First-principles data

Crystal	Space group	measured	Functional	B0 [GPa]
cubic Sn2SrCaO6	Fm-3m, #225	-	PW91	150
wurtzite MgO	P63mc	MgO (halite, Fm-3m): bulk modulus = 162 GPa	PBE	115
cubic Ru2RbO6	Fd-3m, #227	-	PET-OMat-S (machine-learned potential)	116
1T-tin(IV) selenide	-	-	PBE+D3(BJ)	34